- zinc blende CdSe (F-43m), (110) surface plane, 12.9 Å slab: r2SCAN calculated band gap 1.61 eV; vs observed: bulk CdSe (sphalerite, F-43m): band gap 1.7 eV (300 K, direct)